DFT results

* GeSi₉C₂ [P3m1], on the lattice of SnSi9C2: r2SCAN+rVV10 N(E) within ~0.4 eV of E_F 0.107 states/eV per atom
* Zr4Pt7Ge6 [Im-3m], at 5 GPa: r2SCAN N(E) within ~0.4 eV of E_F 0.691 states/eV per atom